Calculated properties

We ran r2SCAN+D3(BJ) on Ta(Nb) in C6Hf5Nb in P-3m1 (substituted fraction x = 1/4) and found that its energy of substitution is -0.21 eV.
When Sn(In) (site 3 of 4) in AlAs6GaIn4 in P3m1 (substituted fraction x = 1/12) is calculated with GGA-PBEsol (remark: doubtful: it includes the strain energy of another functional's geometry), the energy of substitution is 0.62 eV.
We ran PBE+D3(BJ) on Lu(Zr) in HfSe6TiZr in P3m1 (substituted fraction x = 1/4) (remark: doubtful) and found that its energy of substitution is -0.02 eV.
When As(S) (next to 2 Sn and 1 Ta) in S2Se2SnTa in Pm (substituted fraction x = 1/8) is calculated with MACE-MPA-0 (machine-learned potential) (remark: doubtful: it includes the strain energy of another functional's geometry), the energy of substitution is 1.34 eV.
When P(S) (site 1 of 3) in NbS3TeW in P3m1 (substituted fraction x = 1/12) is calculated with LDA (remark: doubtful: it includes the strain energy of another functional's geometry), the energy of substitution is 1.76 eV.
When In substituting for Sn in SnGeS4 in P3m1 (1 in 4) is calculated with MACE-MPA-0+D3(BJ) (machine-learned potential), the energy of substitution is 0.52 eV.
We ran LDA on In(Nb) in NbS2Se2W in P3m1 (substituted fraction x = 1/4) (remark: doubtful: it includes the strain energy of another functional's geometry) and found that its energy of substitution is 3.96 eV.
When Zn(Al) in AlBP2 in P-4m2 (substituted fraction x = 1/8) is calculated with GGA-PBEsol, the energy of substitution is 0.73 eV.
We ran GGA-PBEsol on P substituting for N in WMoN2 in P63/mmc (1 in 16) and found that its energy of substitution is 2.13 eV.
When S(N) (site 1 of 4) in GeMg2N4Si in Pc (substituted fraction x = 1/16) is calculated with r²SCAN (remark: doubtful: it includes the strain energy of another functional's geometry), the energy of substitution is 3.32 eV.
When Zn(Al) (next to 2 As and 2 P) in Al3AsGa3P5 in P1 (substituted fraction x = 1/6) is calculated with GGA-PBEsol (remark: doubtful: it includes the strain energy of another functional's geometry), the energy of substitution is 1.22 eV.
We ran rVV10 on Mg(Sc) in Br6ScV in P-31m (substituted fraction x = 1/6) and found that its energy of substitution is 2.07 eV.
When Ti substituting for Nb (site 1 of 2) in Ta3Nb2VC3 in P3m1 (1 in 8) is calculated with GGA-PBEsol, the energy of substitution is -0.21 eV.
When Bi(Ta) in N4Nb2TaTi in P3m1 (substituted fraction x = 1/4) is calculated with r2SCAN+SOC (remark: doubtful: it includes the strain energy of another functional's geometry), the energy of substitution is 7.89 eV.
We ran GGA-PBEsol on As substituting for Si in LaNi2SnSi in I4mm (1 in 5) (remark: doubtful: it includes the strain energy of another functional's geometry) and found that its energy of substitution is -0.31 eV.
When Zn(Si) (next to 4 Si and 4 Zr) in C49 Si2Zr (doped at 1 in 20, biaxially strained by +1.2% in the (001) plane) is calculated with r²SCAN (remark: doubtful: it includes the strain energy of another functional's geometry), the energy of substitution is 0.24 eV.
We ran GGA-PBE on Ge(As) (site 2 of 2) in As2In5P3 in Cm (substituted fraction x = 1/6) and found that its energy of substitution is 1.27 eV.
We ran r²SCAN on As(Ge) in GeSiW in Pmmn (substituted fraction x = 1/8) and found that its energy of substitution is 0.43 eV.
We ran MACE-MPA-0 (machine-learned potential) on C(N) (site 1 of 3) in HfN3NbZr in C2 (substituted fraction x = 1/15) and found that its energy of substitution is 1.06 eV.
We ran r2SCAN+rVV10 on Cu(Pb) in O6Pb2ScTa in Amm2 (substituted fraction x = 1/8) (remark: doubtful: it includes the strain energy of another functional's geometry) and found that its energy of substitution is 2.93 eV.
When C substituting for B in BSb in F-43m (1 in 27) is calculated with GGA-PBEsol, the energy of substitution is 2.19 eV.
We ran PET-OMAD-S (machine-learned potential) on Mg substituting for Al in CuPt-ordered GaAlAs2 in R3m (1 in 7) and found that its energy of substitution is 0.49 eV.
When P substituting for S in rock-salt SrS in Fm-3m (1 in 27) is calculated with r²SCAN, the energy of substitution is 3.82 eV.
We ran r²SCAN on As(P) in β-Li3O4P (substituted fraction x = 1/4) (remark: doubtful: it includes the strain energy of another functional's geometry) and found that its energy of substitution is 4.20 eV.
When Cd(Al) in Al2GaInO6 in P-3m1 (substituted fraction x = 1/8) is calculated with PET-OMat-S (machine-learned potential), the energy of substitution is 6.90 eV.
We ran SevenNet-l3i5+D3(BJ) (machine-learned potential) on S(Br) in a sheet of AsBrZr (substituted fraction x = 1/12) and found that its energy of substitution is -0.10 eV.
We ran SCAN on Bi substituting for Te in Hg3ZnTe4 in P-43m (1 in 16) (remark: doubtful: it includes the strain energy of another functional's geometry) and found that its energy of substitution is 1.08 eV.
We ran r2SCAN+D3(BJ)-ATM on Cl substituting for Te in a sheet of BiSbSe2Te (1 in 7) (remark: doubtful: it includes the strain energy of another functional's geometry) and found that its energy of substitution is -0.72 eV.
When Bi(Nb) (next to 6 N) in CN2Nb2Ta in P3m1 (substituted fraction x = 1/8) is calculated with r²SCAN, the energy of substitution is 7.23 eV.
We ran LDA on Bi(Sn) in GeSi2Sn in P-4m2 (doped at 1 in 8, biaxially strained by +2% in the (001) plane) (remark: doubtful: it includes the strain energy of another functional's geometry) and found that its energy of substitution is 0.97 eV.
We ran GGA-PBEsol on Zn substituting for Al in GaAlAsSb in R3m (1 in 7) and found that its energy of substitution is 0.47 eV.
We ran GGA-PBEsol on Sr(La) in orthorhombic perovskite LaO3Sc (substituted fraction x = 1/8) and found that its energy of substitution is 3.66 eV.